First-principles data

compound & space group & case & functional & remark & result \\
\hline
Ba2BiInS5 & Cmc21 & holes & HSE06 with spin–orbit coupling & - & largest ratio of power factor to scattering time at room temperature 9.6 ×10¹⁰ W/(m K² s); largest ratio of power factor to scattering time at 600 K 20 ×10¹⁰ W/(m K² s); largest ratio of power factor to scattering time at 900 K 25 ×10¹⁰ W/(m K² s) \\
Ca₄SeS₃ & #13 & temp. 300 K & r2SCAN meta-GGA & - & κ_L along a in a single 100 nm grain 5.3 W/(m·K); grain-interior phonon thermal conductivity parallel to b at 100 nm grain size 5.0 W/(m·K); intragrain lattice thermal conductivity along c for a grain size of 100 nm 5.6 W/(m·K) \\
α-Cs₃Sb₂Cl₉ & #164 & - & r2SCAN+rVV10 & - & centroid of the Cs-projected phonon DOS 45 cm⁻¹; centroid of the Sb-projected phonon DOS 125 cm⁻¹; centroid of the Cl-projected phonon DOS 127 cm⁻¹ \\
Sr₂MgBiP & #36 & - & r2SCAN with spin–orbit coupling & The undoped crystal's own electrons and holes change the coefficient by 10 μV/K or more up to 10¹⁸ per cm³ at 900 K, and the second set's often at heavier doping and lower temperature too. Those values hang on the gap, and on giving electrons and holes the same relaxation time. r2SCAN usually makes a gap too narrow. HSE06 gives these bands a gap of 0.95 eV & Seebeck coefficient S of the undoped material at 600 K -23 μV/K; Seebeck coefficient S of the undoped material at 900 K -55 μV/K \\
Sr₃Si₂P₄ & #15 & - & r2SCAN+rVV10 and r2SCAN & - & band center of the strongest IR absorption 438 cm⁻¹; intensity of the strongest IR band 859 km/mol; total infrared intensity 4551 km/mol; highest polar LO phonon frequency 507 cm⁻¹ \\
La₃BiO₆ & #148 & - & HSE06 hybrid DFT & - & ion-clamped dielectric constant 4.21; index of refraction 2.05; optical anisotropy Δn 0.044; electronic zero-frequency reflectivity R(0) 0.119; clamped-ion polarisability 22.4 Å³ per formula unit \\
rutile CoF₂ & - & temp. 600 K & r2SCAN+U & - & frequency ω at which the normalized cumulative κ_L reaches 50% 94 cm⁻¹; frequency ω at which the normalized cumulative κ_L reaches 90% 222 cm⁻¹ \\
Ge3SeS2 & P21/m & at 300 K & r2SCAN+rVV10 & - & ω at 50% κ_ph accumulation (100 nm grains) 65 cm⁻¹; ω at 90% κ_ph accumulation (100 nm grains) 109 cm⁻¹ \\
HgCd₄Te₅ & #160 & temp. 300 K & r2SCAN+rVV10 & - & κ_L along a in a single 100 nm grain 1.2 W/(m·K); grain-interior phonon thermal conductivity parallel to b at 100 nm grain size 1.2 W/(m·K); intragrain lattice thermal conductivity along c for a grain size of 100 nm 0.61 W/(m·K) \\
YTiSbO₆ & #163 & - & r2SCAN meta-GGA & - & ion-clamped dielectric constant 4.29; ε_ion 16.0; index of refraction 2.07; optical anisotropy Δn 0.212; electronic zero-frequency reflectivity R(0) 0.122; clamped-ion polarisability 14.1 Å³ per formula unit \\
Fe₁₀O₁₁ & #2 & - & r2SCAN+U and HSE06 & - & ion-clamped dielectric constant 6.03; ε_ion 13.6; index of refraction 2.46; optical anisotropy Δn 0.373; electronic zero-frequency reflectivity R(0) 0.177; clamped-ion polarisability 32.4 Å³ per formula unit \\
Bi5V2O12 & C2 & - & HSE06 hybrid DFT & - & ion-clamped dielectric constant 6.45; index of refraction 2.54; optical anisotropy Δn 0.220; electronic zero-frequency reflectivity R(0) 0.189; clamped-ion polarisability 41.5 Å³ per formula unit \\
AlNb(PO₄)₂(SO₄) & #9 & - & r2SCAN meta-GGA & - & average on-site harmonic force constant for aluminum 290 N/m; average on-site harmonic force constant for niobium 611 N/m; average on-site harmonic force constant for phosphorus 1034 N/m; average on-site harmonic force constant for sulfur 1286 N/m; average on-site harmonic force constant for oxygen 389 N/m \\
TiFe₄Si₃ & #123 & - & r2SCAN with spin–orbit coupling & The undoped crystal's own electrons and holes change the coefficient by 10 μV/K or more up to 10¹⁹ per cm³ at 300 K, up to 10²⁰ at 600 K and up to 10²⁰ at 900 K, and the second set's often at heavier doping and lower temperature too. Those values hang on the gap, and on giving electrons and holes the same relaxation time. HSE06 gives these bands a gap of 1.10 eV & undoped thermopower at room temperature with ∇T along a 235 μV/K; undoped thermopower at 600 K with ∇T along a 177 μV/K; undoped thermopower at 900 K with ∇T along a 151 μV/K; intrinsic S_cc(300 K) 84 μV/K; intrinsic S_cc(600 K) -28 μV/K; intrinsic S_cc(900 K) -69 μV/K \\
WPt₂ & #71 & - & r2SCAN meta-GGA & - & rms displacement of W along the a axis at 298 K 0.059 Å; b-axis RMS displacement of W at 298 K 0.048 Å; rms displacement of W along c at 298 K 0.053 Å; rms displacement of Pt along the a axis at 298 K 0.055 Å; b-axis RMS displacement of Pt at 298 K 0.054 Å; rms displacement of Pt along c at 298 K 0.051 Å \\
SrCa₂(TeO₃)₃ & #4 & - & r2SCAN meta-GGA & - & ion-clamped dielectric constant 3.22; ε_ion 5.80; index of refraction 1.79; optical anisotropy Δn 0.066; electronic zero-frequency reflectivity R(0) 0.081; clamped-ion polarisability 27.0 Å³ per formula unit \\